First-principles data

r2SCAN+D3(BJ) gives Pt4S2Se3Te3 in Pm, no. 6 a heat of formation of -0.42 eV/atom.
SOGGA gives Nb5Ir4Pd in P4/mmm, no. 123 (remark: doubtful: it includes the strain energy of another functional's geometry) a heat of formation of -0.49 eV/atom.
PET-MAD-S 1.6 (machine-learned potential) gives Mg5Zn4 in I4/mmm a heat of formation of -0.02 eV/atom.
MACE-MPA-0 (machine-learned potential) predicts that Zn2CuAg12 in Immm, no. 71 has a heat of formation of 0.00 eV/atom.
PET-OMAD-S+D3(BJ) (machine-learned potential) gives Rb2Cd2SSe2 in C2/m, no. 12 a heat of formation of -0.89 eV/atom.
N12 gives Ti3SiC in Pnma (remark: doubtful: it includes the strain energy of another functional's geometry) a heat of formation of -0.93 eV/atom.
rVV10 gives TaTe3 in P2_1/m, no. 11 a heat of formation of -0.21 eV/atom.
r²SCAN predicts that Zn2CdHgTe2Se2 in C2 has a heat of formation of -0.55 eV/atom.
MS2 gives ZrTi3Ta2Ge4 in Amm2, no. 38 (remark: doubtful: it includes the strain energy of another functional's geometry) a heat of formation of -0.69 eV/atom.
rSCAN predicts that SnPt4Se10 in P-3m1 (remark: doubtful: it includes the strain energy of another functional's geometry) has a heat of formation of -0.42 eV/atom.
rev-vdW-DF2 gives a 2D sheet of CoRe2O8 in P-3m1, no. 164 (1 layer thick) a heat of formation of -1.44 eV/atom.
MACE-MPA-0 (machine-learned potential) predicts that pseudobrookite Sc2TiO5 has a heat of formation of -3.53 eV/atom.
LDA gives Sb6STe8 in Cm, no. 8 (remark: doubtful: it includes the strain energy of another functional's geometry) a heat of formation of -0.12 eV/atom.
r²SCAN predicts that Cd3Hg4STe6 in Cm, no. 8 has a heat of formation of -0.35 eV/atom.
r2SCAN+SOC gives Hf6Zr2C4N in C2/m (remark: doubtful: it includes the strain energy of another functional's geometry) a heat of formation of -1.05 eV/atom.
r²SCAN predicts that IrCoGe2 in Fm-3m has a heat of formation of 0.03 eV/atom.
LDA gives Al3B3N3Sb2P in P31m (remark: doubtful: it includes the strain energy of another functional's geometry) a heat of formation of -0.53 eV/atom.
PET-OMAD-S (machine-learned potential) predicts that ordered Mg0.5Cd0.5S in Pna2_1, no. 33 has a heat of formation of -1.03 eV/atom.
rev-vdW-DF2 predicts that Cd4HgSeTe4 in Imm2, no. 44 (remark: doubtful: it includes the strain energy of another functional's geometry) has a heat of formation of -0.34 eV/atom.
r2SCAN-L predicts that Ba3SrS2H4 in Cm, no. 8 has a heat of formation of -1.30 eV/atom.
PBEsol predicts that Ti5Ru6Al in Immm, no. 71 has a heat of formation of -0.77 eV/atom.
r2SCAN+SOC predicts that La2Pd4As3Te in P-4m2 (remark: doubtful: it includes the strain energy of another functional's geometry) has a heat of formation of -0.94 eV/atom.
HSE06 gives Ag2CuSnSe4 in I-42m, no. 121 (remark: doubtful: it includes the strain energy of another functional's geometry) a heat of formation of -0.26 eV/atom.
HSE06 gives Sc4Mn4SiGe3 in Pm, no. 6 (remark: not the ground state) a heat of formation of -0.64 eV/atom.